DFT results

## reaction RhCp(CO)2* → Rh(CO)2* + (Cp)* on Rh(100)
harmonic transition-state theory on r2SCAN+rVV10//rev-vdW-DF2 results
remark: the same calculation in rev-vdW-DF2 missed its lab check on barriers; an adsorbate's ring lies on the surface, and has nearly left its metal
log10 of the forward rate constant in s⁻¹ (200 °C): 9.7
log10 of the forward rate constant in s⁻¹ (300 °C): 10.3
log10 of the forward rate constant in s⁻¹ (400 °C): 10.8